rev-vdW-DF2 run on acetic acid adsorbed on bare cubic TaN(100), distorted, adsorbed without dissociation, 0.65/nm² (remark: the thin slab distorts; the surface is metastable, as it has a lower form; at best metastable, as a reacted form is lower in r2SCAN+rVV10) finished: d_min(O_ads-Ta_surf) = 2.09 Å
vdW-DF2 run on atomic O adsorbed on bare Ta(110), coverage 0.81 per nm² finished: d_min(O_ads-Ta_surf) = 2.08 Å